According to LDA, Sc$_4$PdPt$_2$Ga intermetallic [R$\bar{3}$m] has a D(E) averaged from about 0.2 eV below to about 0.2 eV above E$_F$ of 0.627 states/eV per atom.

According to EAM (force field), Co$_5$Al intermetallic [P$\bar{6}$2m] (biaxial ε$_∥$ = -2%, (0001) plane) has a strain-induced change in total energy of 11.60 meV per atom and a mean in-plane normal stress in the tension-positive convention of -9.233 GPa.

At the MEAM (force field) level, Co$_4$Cu$_3$ intermetallic [I4/mmm] shows an atomic volume of 11.5 Å³ per atom.

At the B3LYP level, ClF [P2$_1$/c] shows a computed smallest direct gap of 4.167 eV.

At the PET-OMat-S (machine-learned potential) level, Ag$_4$CuNiSn$_2$ intermetallic [Pm] (uniaxial strain ε = -1% along [100]) shows a strain-induced change in total energy of 0.170 meV per atom and a uniaxial stress σ (positive in tension) of -0.311 GPa.

At the MACE-MPA-0 (machine-learned potential) level, Hg3WN4 [I-42m] (-1% uniaxial strain along [001]) shows a strain-induced change in total energy of 0.251 meV per atom and a uniaxial stress σ (positive in tension) of -0.498 GPa.

According to PBEsol, TaCo [P21/m] (remark: doubtful: it relaxed to a cell whose proportions differ from the given one's by over 8%) has a heat of formation of -0.26 eV/atom.

According to WC, LaSH [P-6m2] has a bulk modulus of 87 GPa.